{"formula": "Ti6AlSb2", "sg": "P-62m", "xc": "r2SCAN", "nearest neighbours (Ti–Al) [Å]": 2.54, "nearest neighbours (Ti–Sb) [Å]": 2.76}
{"formula": "Hf3Mn4Si4", "sg": "Immm", "xc": "r2SCAN", "nearest neighbours (Mn–Si) [Å]": 2.38, "nearest neighbours (Hf–Si) [Å]": 2.78}
{"formula": "Sc4C2BiAs", "sg": "P-6m2", "xc": "r2SCAN", "nearest neighbours (Sc–C) [Å]": 2.28, "nearest neighbours (Sc–As) [Å]": 2.76, "nearest neighbours (Sc–Bi) [Å]": 3.23}
{"formula": "ScCoC", "sg": "C2/m", "xc": "r2SCAN", "nearest neighbours (Co–C) [Å]": 1.88, "nearest neighbours (Sc–C) [Å]": 2.30}
{"formula": "Ca6Ag5Zn", "sg": "Cmmm", "xc": "r2SCAN", "nearest neighbours (Ca–Ag) [Å]": 3.17, "nearest neighbours (Ca–Zn) [Å]": 3.17}
{"formula": "BaAcGaS4", "sg": "P21/m", "xc": "r2SCAN+rVV10", "nearest neighbours (Ga–S) [Å]": 2.25, "nearest neighbours (Ac–S) [Å]": 2.99, "nearest neighbours (Ba–S) [Å]": 3.15}
{"formula": "KTiVF6", "sg": "C2/c", "xc": "r2SCAN+U", "nearest neighbours (Ti–F) [Å]": 1.98, "nearest neighbours (V–F) [Å]": 2.08, "nearest neighbours (K–F) [Å]": 2.65}
{"formula": "Ag4Au4In3", "sg": "Immm", "xc": "r2SCAN", "nearest neighbours (Ag–Au) [Å]": 2.87, "nearest neighbours (Ag–In) [Å]": 2.90, "nearest neighbours (Au–In) [Å]": 2.91}
{"formula": "CaTe2O5", "sg": "Pbcn", "xc": "r2SCAN", "nearest neighbours (Te–O) [Å]": 1.85, "nearest neighbours (Ca–O) [Å]": 2.31}
{"formula": "Na3FeSiO4(BO3)", "sg": "P2_1/m", "xc": "r2SCAN+U", "nearest neighbours (B–O) [Å]": 1.33, "nearest neighbours (Si–O) [Å]": 1.62, "nearest neighbours (Fe–O) [Å]": 1.86, "nearest neighbours (Na–O) [Å]": 2.30}
{"formula": "Ba8SrB6N12", "sg": "Pm-3m", "xc": "r2SCAN", "nearest neighbours (B–N) [Å]": 1.34, "nearest neighbours (Sr–N) [Å]": 2.64, "nearest neighbours (Ba–N) [Å]": 2.79}
{"formula": "Ca2PdIn", "sg": "R3m", "xc": "r2SCAN+rVV10", "nearest neighbours (Pd–In) [Å]": 2.78, "nearest neighbours (Ca–Pd) [Å]": 3.13, "nearest neighbours (Ca–Ca) [Å]": 3.23}
{"formula": "LiTi(CO3)(PO4)", "sg": "P2_1", "xc": "r2SCAN", "nearest neighbours (C–O) [Å]": 1.22, "nearest neighbours (P–O) [Å]": 1.53, "nearest neighbours (Li–O) [Å]": 1.91, "nearest neighbours (Ti–O) [Å]": 1.91}
{"formula": "CeGd3S4", "sg": "C2/m", "xc": "r2SCAN", "nearest neighbours (Gd–S) [Å]": 2.78, "nearest neighbours (Ce–S) [Å]": 2.87}
{"formula": "TiCu5Sn2", "sg": "P4/mmm", "xc": "r2SCAN", "nearest neighbours (Cu–Cu) [Å]": 2.63, "nearest neighbours (Cu–Sn) [Å]": 2.63, "nearest neighbours (Ti–Cu) [Å]": 2.74}
{"formula": "CaTmCuSe3", "sg": "Cmcm", "xc": "r2SCAN", "nearest neighbours (Cu–Se) [Å]": 2.43, "nearest neighbours (Tm–Se) [Å]": 2.81, "nearest neighbours (Ca–Se) [Å]": 2.99}